Simulation summary

BaInTaO$_5$ in C2/c, neutral In$_\text{Ta}$ defect, simulation box of 32 atoms by HSE06 → calculated widest gap near the Fermi level 2.161 eV, calculated gap between filled and empty levels 1.652 eV, net spin moment of the cell 2 μB, largest spin moment on one atom 0.730 μB
Pb$_2$SnSTe$_2$ in P$\bar{3}$m1, N$_\text{S}$ defect, 1 of 4 replaced by HSE06 → calculated widest gap near the Fermi level 0.414 eV, calculated gap between filled and empty levels 0.000 eV
KScO$_2$ in P6$_3$/mmc, N$_\text{O}$ defect, 1 of 16 replaced by HSE06 → calculated widest gap near the Fermi level 2.228 eV, calculated gap between filled and empty levels 2.103 eV, net spin moment of the cell 1 μB, largest spin moment on one atom 0.682 μB
copper zinc silicon sulfide in Pmn2$_1$ by r2SCAN+D4 → calculated widest gap near the Fermi level 1.788 eV, calculated gap between filled and empty levels 1.788 eV; vs measured: band gap = 3.04 eV (orthorhombic, wurtzite-derived)